r²SCAN predicts that an O atom (bonded to 2 In and 1 Zn; 3.17 Å from the defect) at interstitial H (charge -1; as H on metal; nearest metals Ga at 1.6 Å, Zn at 2.4 Å, Zn at 2.4 Å, Zn at 2.8 Å and In at 3.0 Å) in amorphous InGaZnO4 of low density (5.24 g/cm³) (remark: not checked against measurements; a learned potential made the glass; usually not the lowest form at this charge; without the cell's charged background, about 0.2 eV higher per unit of positive charge; with the core hole its sign may differ) has an initial-state ΔBE(O 1s) vs. the O mean in the defect-free film of -0.74 eV and an initial-state ΔBE(O 1s) vs. the same atom without the defect of -0.41 eV.